1. ordered Cs0.5K0.5Li2Sb in Pmm2: r²SCAN+rVV10 electron effective mass for density of states calculations 0.31 m0, effective conduction band density of states (300 K) 4.3e+18 cm⁻³, energy of the next conduction band above the lowest one 0.69 eV, effective mass of a hole (m*h) 0.48 m0, mdh* 1.1 m0, 300 K effective density of valence-band states NV 2.8e+19 cm⁻³
2. barium rhodium fluoride (BaRh2F12) in P-1: r²SCAN+rVV10 elastic constant C24 3.5 GPa, elastic constant C25 -2.1 GPa, elastic constant C26 -3.4 GPa, elastic constant C34 -5.6 GPa, elastic constant C35 3.2 GPa, elastic constant C36 4.5 GPa